r²SCAN predicts that HfZrNi2GaSb in Fdd2 (remark: doubtful) has an electron band mass of 0.60 m_e.
r²SCAN predicts that Li₄K₂SbAs in Pmm2 has an electron band mass of 0.27 m_e.
PBEsol+D3(BJ) predicts that ZnCdS₂ in Cm has an electron band mass of 0.15 m_e.
LDA gives HgPdTl₂Cl₆ in C2/m (remark: doubtful) an electron band mass of 1.79 m_e.
rSCAN predicts that Pd₄Zr₃SbPAs₂ in Fmm2 has an electron band mass of 0.37 m_e.
r²SCAN+rVV10 gives Bi₂ZnO₄ in C2/m an electron band mass of 0.52 m_e.
HSE03 gives BiBaBO₄ in C2/m an electron band mass of 0.76 m_e.
optB88-vdW gives a sheet of CaTlSCl in R3m (2 layers) an electron band mass of 1.03 m_e.
PBEsol predicts that GaAl₃C₃ in Pm (remark: doubtful: it relaxed to a cell whose proportions differ from the given one's by over 8%) has an electron band mass of 0.32 m_e.
optPBE-vdW gives BeHg2S3 in Cmc21 an electron band mass of 0.12 m_e.
HISS predicts that CuYBaSe₃ in P2₁/m has an electron band mass of 0.46 m_e.
r²SCAN gives WSnZnO₆ in P3̄1c an electron band mass of 1.28 m_e.
r²SCAN predicts that HgCd₃Se₃S in Amm2 has an electron band mass of 0.06 m_e.
r²SCAN gives BiScSr₂O₆ in R3̄ an electron band mass of 0.62 m_e.
TM predicts that BiSc₂SbTe₆ in Pm (remark: doubtful) has an electron band mass of 0.79 m_e.
SOGGA gives Pb₄GeSe₅ in I4 an electron band mass of 0.38 m_e.
HSEsol predicts that ZnHgS₂ in Pmc2₁ has an electron band mass of 0.13 m_e.
PBEsol gives Cr₂CaSrO₈ in I4̄m2 an electron band mass of 1.32 m_e.
MVS gives VAlGa₂Mg₂S₆Se₂ in Cm an electron band mass of 0.99 m_e.
rev-vdW-DF2 gives Sn2GeBr6 in P-31m an electron band mass of 0.37 m_e.
PBEsol predicts that Rb₂Cs₃I₅ in C2/m has an electron band mass of 0.33 m_e.
HSE06+D3(BJ) gives Nb₂Sn₂PtS₁₀ in Cm (remark: doubtful) an electron band mass of 0.66 m_e.
r²SCAN+D3(BJ) gives Ca₄H₂F₂BrCl₃ in Fmm2 an electron band mass of 0.64 m_e.
mBEEF predicts that B₄PAsBiSb in Pm (remark: doubtful) has an electron band mass of 0.32 m_e.